Formula; System; Functional; Remark; Reaction energy of passivation with N2 as the atomic reservoir, EF at midgap of amorphous InGaZnO4 (negative if exothermic) [eV]; DFT reaction energy of NH3 passivation with 3/2 H2 by-product, EF at mid-gap in amorphous InGaZnO4 (negative values exothermic) [eV]
an O vacancy with added N near the interface of amorphous SiO2 on amorphous InGaZnO4 (model 2); 2.3 Å into the amorphous InGaZnO4 from interface 1; r2SCAN; "one site in one model; the defect moves or rebonds away from this site; an unsure charge correction; a lower structure may be missing; includes a wider rearrangement of the stack; not checked against measurements"; 3.00; 3.99